Calculated properties

DFT-r2SCAN predicts that a •N≡Ga3 center near the SiO2 interface with polar GaN surfaces (1.0 Å into the GaN from interface 2, the N face, (000-1), of GaN against SiO2, total charge +1, reaction: N-H + H on an anion → bare N + H2) (remark: one path at one site in one model; only H's modes are counted; not checked against measurements) has a zero-point correction to the forward barrier (with hydrogen) of -0.252 eV, a zero-point correction to the forward barrier (with deuterium) of -0.178 eV, a zero-point correction to the reverse barrier (with hydrogen) of -0.055 eV, a zero-point correction to the reverse barrier (with deuterium) of -0.039 eV, a zero-point correction to the reaction energy (with hydrogen) of -0.197 eV and a zero-point correction to the reaction energy (with deuterium) of -0.139 eV.

DFT-r2SCAN gives a near-interfacial O vacancy in the Al2O3/In0.5Ga0.5As(001) heterostructure (As-terminated substrate) (1.8 Å into the amorphous Al2O3 from interface 1, the upper As-terminated (001) face of In0.5Ga0.5As against Al2O3, total charge 0, reaction: the O vacancy + H2 → 2 H on its cations) (remark: one path at one site in one model; only H's modes are counted; not checked against measurements) a zero-point correction to the forward barrier (with hydrogen) of -0.035 eV, a zero-point correction to the forward barrier (with deuterium) of -0.025 eV, a zero-point correction to the reverse barrier (with hydrogen) of -0.056 eV, a zero-point correction to the reverse barrier (with deuterium) of -0.039 eV, a zero-point correction to the reaction energy (with hydrogen) of 0.021 eV and a zero-point correction to the reaction energy (with deuterium) of 0.015 eV.

DFT-r2SCAN predicts that a silicon dangling bond with three oxygen back bonds near the interface between SiO2 and Si(001) (model 4) (3.8 Å into the amorphous SiO2 from interface 1, total charge +1, reaction: Si-H + H on an anion → bare Si + H2) (remark: one path at one site in one model; the bonds that change differ from those named; the reactants have a lower arrangement; only H's modes are counted; the same calculation in HSE06 missed its lab check) has a zero-point correction to the forward barrier (with hydrogen) of -0.132 eV, a zero-point correction to the forward barrier (with deuterium) of -0.094 eV, a zero-point correction to the reverse barrier (with hydrogen) of 0.052 eV, a zero-point correction to the reverse barrier (with deuterium) of 0.037 eV, a zero-point correction to the reaction energy (with hydrogen) of -0.185 eV and a zero-point correction to the reaction energy (with deuterium) of -0.131 eV.

DFT-r2SCAN predicts that a Si dangling bond (backed by two Si and one Ge, a model of the Pb1 centre) near the interface of SiO2 on Si0.5Ge0.5(001) strained to the silicon lattice (1.0 Å into the Si0.5Ge0.5 from interface 1, total charge -1, reaction: Si-H → bare Si + H in a nearby bond) (remark: one path at one site in one model; the bonds that change differ from those named; only H's modes are counted; the same calculation in HSE06 missed its lab check) has a zero-point correction to the forward barrier (with hydrogen) of -0.121 eV, a zero-point correction to the forward barrier (with deuterium) of -0.086 eV, a zero-point correction to the reverse barrier (with hydrogen) of -0.105 eV, a zero-point correction to the reverse barrier (with deuterium) of -0.074 eV, a zero-point correction to the reaction energy (with hydrogen) of -0.016 eV and a zero-point correction to the reaction energy (with deuterium) of -0.011 eV.

DFT-r2SCAN predicts that an O vacancy near the interface of HfO2 on Ge(001) (0.4 Å into the amorphous HfO2 from interface 1, the upper (001) face of Ge against HfO2, total charge +2, reaction: H in the O vacancy + H on a nearby anion → the vacancy + H2) (remark: one path at one site in one model; only H's modes are counted; not checked against measurements) has a zero-point correction to the forward barrier (with hydrogen) of -0.125 eV, a zero-point correction to the forward barrier (with deuterium) of -0.089 eV, a zero-point correction to the reverse barrier (with hydrogen) of -0.074 eV, a zero-point correction to the reverse barrier (with deuterium) of -0.053 eV, a zero-point correction to the reaction energy (with hydrogen) of -0.051 eV and a zero-point correction to the reaction energy (with deuterium) of -0.036 eV.

DFT-r2SCAN gives a normal Si-Si linkage near the interface of Si-lattice-matched strained Si0.75Ge0.25(001) with SiO2 (1.5 Å into the Si0.75Ge0.25 from interface 1, total charge +1, reaction: Si-H-Si → Si-Si + H on a nearby anion) (remark: one path at one site in one model; only H's modes are counted; not checked against measurements) a zero-point correction to the forward barrier (with hydrogen) of -0.090 eV, a zero-point correction to the forward barrier (with deuterium) of -0.064 eV, a zero-point correction to the reverse barrier (with hydrogen) of -0.164 eV, a zero-point correction to the reverse barrier (with deuterium) of -0.116 eV, a zero-point correction to the reaction energy (with hydrogen) of 0.074 eV and a zero-point correction to the reaction energy (with deuterium) of 0.052 eV.

DFT-r2SCAN predicts that a Ge3≡Ge• dangling bond near the GeO2/Ge(001) interface (1.5 Å into the Ge from interface 2, total charge -1, reaction: Ge-H + H in a bond of the channel → bare Ge + H2) (remark: one path at one site in one model; the bonds that change differ from those named; may include a change elsewhere in the stack; an end point may not be fully relaxed; the products have a lower arrangement; only H's modes are counted; not checked against measurements) has a zero-point correction to the forward barrier (with hydrogen) of -0.110 eV, a zero-point correction to the forward barrier (with deuterium) of -0.078 eV, a zero-point correction to the reverse barrier (with hydrogen) of -0.093 eV, a zero-point correction to the reverse barrier (with deuterium) of -0.066 eV, a zero-point correction to the reaction energy (with hydrogen) of -0.017 eV and a zero-point correction to the reaction energy (with deuterium) of -0.012 eV.

DFT-r2SCAN gives non-defect Al-O bond near the interface of a-SiO2 covered by a-Al2O3 (0.1 Å into the amorphous Al2O3 from interface 2, total charge 0, reaction: Al-O + H2 → Al-H + H-O) (remark: one path at one site in one model; the bonds that change differ from those named; more than one step, with one saddle converged; only H's modes are counted, with one too many at the saddle; not checked against measurements) a zero-point correction to the forward barrier (with hydrogen) of 0.099 eV, a zero-point correction to the forward barrier (with deuterium) of 0.070 eV, a zero-point correction to the reverse barrier (with hydrogen) of -0.025 eV, a zero-point correction to the reverse barrier (with deuterium) of -0.018 eV, a zero-point correction to the reaction energy (with hydrogen) of 0.124 eV and a zero-point correction to the reaction energy (with deuterium) of 0.087 eV.

DFT-r2SCAN gives an O vacancy near where Al2O3 meets the (0001) face of 4H-SiC (0.5 Å into the amorphous Al2O3 from interface 2, the C face, (000-1), of 4H-SiC against Al2O3, total charge +1, reaction: H in the O vacancy → the vacancy + H on a nearby anion) (remark: one path at one site in one model; the reactants have a lower arrangement; the products have a lower arrangement; only H's modes are counted; not checked against measurements) a zero-point correction to the forward barrier (with hydrogen) of -0.118 eV, a zero-point correction to the forward barrier (with deuterium) of -0.083 eV, a zero-point correction to the reverse barrier (with hydrogen) of -0.168 eV, a zero-point correction to the reverse barrier (with deuterium) of -0.119 eV, a zero-point correction to the reaction energy (with hydrogen) of 0.050 eV and a zero-point correction to the reaction energy (with deuterium) of 0.036 eV.

DFT-r2SCAN gives a normal As-As bond close to the interface between Al2O3 and the As-terminated GaAs(001) surface (1.5 Å into the GaAs from interface 2, the lower As-terminated (001) face of GaAs against Al2O3, total charge 0, reaction: As-As + H2O → As-OH + H-As) (remark: one path at one site in one model; may include a change elsewhere in the stack; more than one step, with one saddle converged; only H's modes are counted, with one too many at the saddle; not checked against measurements) a zero-point correction to the forward barrier (with hydrogen) of -0.119 eV, a zero-point correction to the forward barrier (with deuterium) of -0.084 eV, a zero-point correction to the reverse barrier (with hydrogen) of -0.032 eV, a zero-point correction to the reverse barrier (with deuterium) of -0.022 eV, a zero-point correction to the reaction energy (with hydrogen) of -0.088 eV and a zero-point correction to the reaction energy (with deuterium) of -0.062 eV.

DFT-r2SCAN predicts that a regular Si-O bond near the interface of monoclinic HfO2(001) on amorphous SiO2 (0.6 Å into the amorphous SiO2 from interface 1, total charge 0, reaction: Si-O + HF → Si-F + H-O) (remark: one path at one site in one model; the bonds that change differ from those named; an end point may not be fully relaxed; the path dips below its end; only H's modes are counted, with one too many at the saddle; not checked against measurements) has a zero-point correction to the forward barrier (with hydrogen) of -0.035 eV, a zero-point correction to the forward barrier (with deuterium) of -0.025 eV, a zero-point correction to the reverse barrier (with hydrogen) of -0.036 eV, a zero-point correction to the reverse barrier (with deuterium) of -0.025 eV, a zero-point correction to the reaction energy (with hydrogen) of 0.001 eV and a zero-point correction to the reaction energy (with deuterium) of 0.001 eV.

rev-vdW-DF2 gives the reaction Ru(acac)2(CO)2* → Ru(acac)(CO)2* + acac* on Ru(10-15) (acac: acetylacetonate) (remark: the barrier may be far too high, as the path may not begin at the reactant's lowest pose; DFT didn't follow the whole path) a zero-point correction to the forward barrier of -0.05 eV.

DFT-r2SCAN gives a near-interface O vacancy in the Al-doped HfO2/SiO2/Si(001) gate stack (0.8 Å into the amorphous SiO2 from interface 2, the first interface of SiO2 with HfO2, total charge 0, reaction: Si-Si + a free H atom → Si• + H-Si, or a bridge of H) (remark: one path at one site in one model; may include a change elsewhere in the stack; the start is hardly a minimum; only H's modes are counted; not checked against measurements) a zero-point correction to the forward barrier (with hydrogen) of 0.003 eV, a zero-point correction to the forward barrier (with deuterium) of 0.002 eV, a zero-point correction to the reverse barrier (with hydrogen) of -0.188 eV, a zero-point correction to the reverse barrier (with deuterium) of -0.133 eV, a zero-point correction to the reaction energy (with hydrogen) of 0.191 eV and a zero-point correction to the reaction energy (with deuterium) of 0.135 eV.

DFT-r2SCAN gives an O vacancy defect near the interface of an amorphous Al2O3 film with a β-Ga2O3(-201) substrate (1.4 Å into the amorphous Al2O3 from interface 1, total charge +2, reaction: H in the O vacancy + H on a nearby anion → the vacancy + H2) (remark: one path at one site in one model; only H's modes are counted; not checked against measurements) a zero-point correction to the forward barrier (with hydrogen) of -0.127 eV, a zero-point correction to the forward barrier (with deuterium) of -0.090 eV, a zero-point correction to the reverse barrier (with hydrogen) of 0.005 eV, a zero-point correction to the reverse barrier (with deuterium) of 0.004 eV, a zero-point correction to the reaction energy (with hydrogen) of -0.132 eV and a zero-point correction to the reaction energy (with deuterium) of -0.093 eV.

DFT-r2SCAN predicts that a Si dangling bond backed by O_2Ge in the interface region of SiO2 on the Ge(001) substrate (1.1 Å into the amorphous SiO2 from interface 2, total charge 0, reaction: Si• + H2 → Si-H + H) (remark: one path at one site in one model; the bonds that change differ from those named; the released atom ends up bonded, not free; an end point may not be fully relaxed; the path dips below its start; only H's modes are counted; the same calculation in HSE06 missed its lab check) has a zero-point correction to the forward barrier (with hydrogen) of -0.078 eV, a zero-point correction to the forward barrier (with deuterium) of -0.056 eV, a zero-point correction to the reverse barrier (with hydrogen) of -0.223 eV, a zero-point correction to the reverse barrier (with deuterium) of -0.158 eV, a zero-point correction to the reaction energy (with hydrogen) of 0.144 eV and a zero-point correction to the reaction energy (with deuterium) of 0.102 eV.

DFT-r2SCAN gives a regular Si-O bond near the interface of SiO2 on the polar faces of Al0.25Ga0.75N (1.6 Å into the amorphous SiO2 from interface 1, the metal face, (0001), of Al0.25Ga0.75N against SiO2, total charge 0, reaction: Si-O + HF → Si-F + H-O) (remark: one path at one site in one model; may include a change elsewhere in the stack; only H's modes are counted, with one too many at the saddle; not checked against measurements) a zero-point correction to the forward barrier (with hydrogen) of 0.050 eV, a zero-point correction to the forward barrier (with deuterium) of 0.035 eV, a zero-point correction to the reverse barrier (with hydrogen) of -0.033 eV, a zero-point correction to the reverse barrier (with deuterium) of -0.024 eV, a zero-point correction to the reaction energy (with hydrogen) of 0.083 eV and a zero-point correction to the reaction energy (with deuterium) of 0.059 eV.